Computed values

Q: What does LDA give for ordered Mg₀.₅Cd₀.₅Ag (Fm3̄m)?
A: The mean density of states in a window of roughly ±0.2 eV centred on EF is 0.265 states/eV per atom and the average Fermi velocity is 13.71 10⁵ m/s.

Q: What does PBEsol give for MgZrAuAg (F-43m)?
A: The mean density of states in a window of roughly ±0.2 eV centred on EF is 0.454 states/eV per atom, the average Fermi velocity is 4.949 10⁵ m/s, the GH is 38.61 GPa, the VRH Young's modulus is 104.4 GPa, the stiffness matrix element C11 is 143.7 GPa and the stiffness matrix element C12 is 104.3 GPa.

Q: What does MS0 give for A15 Nb₃In (at 6 GPa)?
A: The mean density of states in a window of roughly ±0.2 eV centred on EF is 1.378 states/eV per atom.

Q: What does HSE03 give for HfZrNbTe₆ (P3m1)?
A: The mean density of states in a window of roughly ±0.2 eV centred on EF is 0.383 states/eV per atom.